First-principles data

[ωB97X-D3(BJ)] the gas-phase addition MoOCl3 + SiH2Cl2 → Mo(SiH2ClO)Cl4: reaction entropy change ΔS at 298 K and a pressure of 1 bar = -180.6 J/(mol K), change in zero-point energy on reaction = 5.4 kJ/mol
[ωB97X-D3(BJ)] gas-phase oxidative addition RhCp(CO) + PH3 → RhH(PH2)Cp(CO): reaction entropy change ΔS at 298 K and a pressure of 1 bar = -160.1 J/(mol K), change in zero-point energy on reaction = 12.1 kJ/mol
[ωB97X-D3(BJ)] the gas-phase insertion RuCl2(CO)3 + SiF2 → Ru(SiClF2)Cl(CO)3: reaction entropy change ΔS at 298 K and a pressure of 1 bar = -177.2 J/(mol K), change in zero-point energy on reaction = 7.6 kJ/mol
[ωB97X-D3(BJ)] homogeneous gas reaction Ta(CH₃)₃Cl₂ + SiCl₂ → Ta(SiCl₂CH₃)(CH₃)₂Cl₂ (bond insertion): reaction entropy change ΔS at 298 K and a pressure of 1 bar = -170.4 J/(mol K), change in zero-point energy on reaction = 9.8 kJ/mol